DFT results

optB88-vdW gives Pt at the Au position (PtAu) in Sr$_8$RhAu$_2$ [C2/m, no. 12] (1 in 6) a density of states within about 0.4 eV of the Fermi level of 0.633 states/eV per atom.
HSEsol gives La at the Ti position (LaTi) in L12 TiIr$_3$ [Pm-3m, no. 221] (1 in 8) a density of states within about 0.4 eV of the Fermi level of 0.535 states/eV per atom.
HISS predicts that Ta at the Nb position (TaNb) (site 1 of 2) in Hf$_4$Nb$_2$TiC$_7$ [Imm2, no. 44] (1 in 4) has a density of states within about 0.4 eV of the Fermi level of 0.172 states/eV per atom.
PBEsol predicts that a neutral Cu vacancy (site 4 of 4) in Pt2NiCu5 [Pmmm] (32-atom cell) has a density of states within about 0.4 eV of the Fermi level of 0.957 states/eV per atom.